First-principles data

| Formula | System | Functional | Remark | log10 of the uptake selectivity for Mo(110) over Si3N4 (ratio of rates) at 250 °C |
|---|---|---|---|---|
| pristine Mo(110) compared with an amorphous Si3N4 surface carrying 4.3 NH2 and 4.3 NH groups per nm² | initial uptake of MoO2Cl2 after the inhibitor butanoic acid (100 Pa; a layer with a one-molecule gap in each cell wherever it stays), at 10 Pa precursor | transition-state theory on r2SCAN+rVV10 (no better than guessing on published processes) | this method missed its lab check on sticking probabilities; first steps on ideal surfaces, not a film's selectivity; one patch of a glass that a learned potential made; the slab has a lower form; this approach missed its lab check on selectivity | 9.7 |